{"compound": "SnTiO₄", "space_group": "Cmmm", "method": "Meep, on r2SCAN with the gap of HSE06", "WGP extinction ratio at λ = 248 nm [dB]": 14.5, "WGP transmittance T at λ = 248 nm [%]": 50}